Within RPBE//rev-vdW-DF2, Si2H6* decomposition to SiH3SiH2* and H* on the (211) face of rhodium carrying 1.7 acetylacetonate groups per square nanometer (1.78 nm² cell, acac: acetylacetonate) (remark: it may split as it lands; only an estimate, as no saddle converged; the reactant is unbound in this method, so this means little) is found to have an ETS − EIS, with the adsorbed reactant as initial state of 2.17 eV. water attack on cluster-modeled MoO3 (MoO2(OH)-OMoO2OH) with Mo-O bond rupture in aqueous solution (1 further explicit water, in pure water, hydrolysis) was studied in ωB97M-V/SMD//B3LYP-D4 (remark: this method missed its lab check; includes the metal's uptake of water; the metal may hold too few waters; forms with a further bridge, which can be much lower, were left out), where its ΔGRC relative to isolated reactants (T = 25 °C) equals -0.6 kJ mol⁻¹, its Gibbs energy of the transition state relative to the separated reactants (Mo-O breaks and 2 H transfers, 25 °C) equals 36.1 kJ/mol and its ΔGPC relative to isolated reactants (T = 25 °C) equals 23.7 kJ mol⁻¹. Within HSE06 on r2SCAN geometries, an extra W atom in fluorosilicate glass (SiOF) with 7% F (mean over cells' lowest sites) (remark: not checked against measurements; the glass is a bond-switching model) is found to have an ε(3+/2+) − Ev of 1.22 eV, an ε(2+/+) − Ev of 3.20 eV and an ε(+/0) − Ev of 4.20 eV. Within r²SCAN, PdSi (Pnma) (MnP-type structure, axes b < a < c, in shear on (001) along [010], other stresses relaxed) (remark: the structure may change to another form before the highest stress; past the first instability in r2SCAN) is found to have a τ_true at shear strain γ = 31.5% of 7.31 GPa. Within HISS, a Si vacancy near the SiO2/relaxed Si0.5Ge0.5(001) interface (8.9 Å into the Si0.5Ge0.5 from interface 2, at a site bonded to 2 Ge + 2 Si) (remark: one site in one model; not converged with the cell's size; the same calculation in HSE06 missed its lab check) is found to have a U_eff = E(q+1) + E(q−1) − 2E(q) at q = 0 of 0.63 eV and a U_eff = E(q+1) + E(q−1) − 2E(q) at q = -1 of 0.11 eV. cobalt interstitial in amorphous MgAl2O4 (mean over cells' lowest sites) was studied in DD-PBE0 on r2SCAN geometries (remark: not checked against measurements; a learned potential made the glass), where its ε(3+/2+) − Ev equals 1.07 eV, its ε(2+/+) − Ev equals 4.44 eV and its ε(+/-) − Ev equals 5.61 eV. planar-constrained hexagonal h-AlN with 16.7% of the cations replaced by Be and 16.7% by Ge (stress-free, one quasi-random Al32Be8Ge8N48 cell) was studied in r2SCAN+rVV10 (remark: not checked against measurements), where its energy difference from the wurtzite phase, E − E_wurtzite equals 326.2 meV per formula unit. The etch step *Ga + *NH2 + HF(g) → *Ga-F + NH3(g) (HF turning NH2 into NH3; once the site has reacted with 1 HF) on GaN(10-10), with one NH2 on each top Ga and one H on each top N (0.99 nm² cell) was studied in HSE06-D3(BJ)//r2SCAN+rVV10 (remark: not checked against measurements), where its pre-reaction adsorption energy (negative = favorable) equals -0.65 eV, its overall reaction energy (isolated reactants to isolated products) equals -0.33 eV, its ΔE_rxn (separated reactants → separated products, best site found) equals -0.71 eV and its energy of the adsorbed products relative to the separated reactants equals -0.62 eV. gaseous MoO(C2H5)Cl2 was studied in ωB97M-V//ωB97X-D3(BJ), where its multiplicity of the electronic ground state equals 2. A surface Al atom (bonded to F and 2 O, and to C of the adsorbate; 1.1 Å below the adsorbate-free surface's top heavy atom) beside reacted CF2 (split into CF (on Al and O) and F (on Al)) on a-Al2O3 (7.2 F/nm²) (coverage 0.90 per nm²) was studied in HSE06 ΔSCF on r2SCAN+rVV10 geometries (remark: its lab check passed, but had no case like this; one small patch, and a learned potential made the glass; the surface is metastable, as it has a lower form; other products may be lower), where its binding energy offset of the aluminum 2p3/2 photoemission peak from the substrate's own peak equals -0.59 eV. Within PBEsol, the band of the Hf-F stretch of F bonded to Hf and Mo (mixed with the symmetric Mo-F stretch of F bonded to Hf and Mo; the highest in wavenumber of 3 such; one mode per cell) at the reacting site after the step MoF6 → MoF5* + F* on bare monoclinic HfO2(-111) (1.3 nm² cell) (remark: such values missed their lab check in r2SCAN+rVV10; other bonds also changed, which the equation doesn't show; the product may have lower forms) is found to have a vibrational frequency in the harmonic approximation of 506 cm⁻¹. The Ga_Zr-V_O associate in monoclinic ZrO2 (P2_1/c) (charge -2, spin 1/2, on the O site with 3 Zr at a mean 2.09 Å, about C1 symmetry, nucleus: Ga with 2 O at 1.93 to 2.14 Å, part of the defect, 2.99 Å from the atom with the most spin) was studied in PBEsol on HSE06 geometries, where its CQ(⁶⁹Ga) equals -45.6 MHz and its local spin population from Voronoi analysis equals 0.059 electrons. the reaction NH3* + I* → NH2* + HI* on Al-terminated Ni2Al3(10-11) was studied in harmonic transition-state theory on r2SCAN+rVV10//rev-vdW-DF2 (remark: the same calculation in rev-vdW-DF2 missed its lab check on barriers; the path's real top is probably higher; only an estimate, as no saddle converged), where its common logarithm of the rate constant of the forward reaction in s⁻¹ per site, at 200 °C and unit coverages equals -7.7, its common logarithm of the rate constant of the forward reaction in s⁻¹ per site, at 300 °C and unit coverages equals -4.0, its common logarithm of the rate constant of the forward reaction in s⁻¹ per site, at 400 °C and unit coverages equals -1.3 and its log10(k_rev/s⁻¹) at 300 °C, per site at unit coverages equals 7.9. Within r²SCAN, a Ga atom (bonded to 4 O; 2.56 Å from the defect) at interstitial H (charge -1; as a hydroxyl; nearest metals Ga at 2.4 Å, Ga at 2.6 Å, Ga at 2.6 Å, Zn at 2.7 Å and Zn at 2.8 Å) in amorphous In-Ga-Zn oxide (In:Ga:Zn = 1:1:4) (remark: not checked against measurements; a learned potential made the glass; it may ionize in a larger cell; metals trap two of the electrons, and in HSE06 such forms are almost never as stable as charge +1; includes a lasting rearrangement of the glass; without the cell's charged background, about 0.2 eV higher per unit of positive charge; with the core hole its sign may differ) is found to have an initial-state chemical shift of the Ga 1s binding energy from its mean in the defect-free film of -0.04 eV and an initial-state gallium 1s core-electron binding energy minus that of the same atom without the defect of -0.09 eV. the Ga_As substitutional defect near the Al2O3/In0.5Ga0.5As(001) interface (cation-terminated In0.5Ga0.5As face) (7.9 Å into the In0.5Ga0.5As from interface 2, the lower cation-terminated (001) face of In0.5Ga0.5As against Al2O3, at a site bonded to 2 Ga + 2 In) was studied in TASK (remark: one site in one model; one charge is only metastable; the same calculation in HSE06 missed its lab check), where its energy of the +1/0 transition level relative to the valence-band edge of In0.5Ga0.5As equals -0.25 eV. The reaction O-SnCl3* + H2O → O-SnCl2(OH)* + HCl (co-reactant's ligand exchange; following O-H* + SnCl4 → O-SnCl3* + HCl; the grafted Sn is bonded to one O and one OH of the surface) on hydroxylated bixbyite In2O3(111) (3.4 bridging OH nm⁻²) (1.78 nm² cell) was studied in RPBE//r2SCAN+rVV10 (remark: not checked against measurements), where its adsorption energy prior to reaction, negative for binding equals -0.46 eV, its reaction energy ΔE, separated reactants → separated products equals 0.52 eV, its reaction energy ΔE, separated reactants → adsorbed products (before desorption) equals 0.38 eV and its desorption energy of the gaseous product equals 0.14 eV.